When As on Si's site next to O on C's site in 4H-SiC (P63mc) (4H polytype, charge +2, spin 1/2, on the hexagonal site of C and the quasi-cubic site of Si, about Cs symmetry, nucleus: C with 4 Si at 1.86 to 1.90 Å, 4.62 Å from the atom with the most spin, mean of 2 alike) is calculated with HSE06 hybrid DFT, the smallest-magnitude principal component of the carbon-13 HFC tensor is 10.9 MHz, the intermediate-magnitude principal value of the ¹³C hyperfine tensor is 10.9 MHz, the principal ¹³C hyperfine coupling constant of largest magnitude is 16.2 MHz and the core-polarization contribution to the ¹³C isotropic hyperfine coupling constant is -1.60 MHz.

When F on C's site in C (Fd-3m) (charge -2, spin 1/2, about Cs symmetry, nucleus: C with 4 C at 1.52 to 1.55 Å, 2.31 Å from the atom with the most spin) is calculated with HSE06 hybrid DFT, the smallest-magnitude principal component of the carbon-13 HFC tensor is 43.8 MHz, the intermediate-magnitude principal value of the ¹³C hyperfine tensor is 44.1 MHz, the principal ¹³C hyperfine coupling constant of largest magnitude is 57.0 MHz and the core-polarization contribution to the ¹³C isotropic hyperfine coupling constant is -3.55 MHz.